Ca2Ga2O5 [Ima2] by r2SCAN+rVV10 → me* 0.34 m_0
S4SeZn5 [I-4m2] by r2SCAN meta-GGA (remark: no self-trapped carrier was found) → self-trapping energy EST of a hole 0.00 eV
Hg3TeSe2 [Imm2] by r2SCAN meta-GGA → calculated density 7.82 g cm⁻³, energy relative to competing phases 10 meV per atom, cohesion energy 1.68 eV per atom, density of states at the Fermi level 0.01 per eV per atom
Sn2Te2Se [Pnma] by HSEsol → calculated bandgap 0.12 eV